Computed values

Crystal; Space group; Case; observed; Method; Result
γ-In2S3; P-3m1; +2% biaxial strain in the (0001) plane; In2S3 (γ, P-3m1): optical gap 1.44 eV (300 K, Sb-doped, absorption); PBE+D3(BJ); calculated bandgap energy 0.42 eV
CaPd2P2; I4/mmm; +1% biaxial strain in the (001) plane; -; GGA-PBE; near-Fermi-level density of states (DOS, window half-width ≈ 0.2 eV) 0.352 states/eV per atom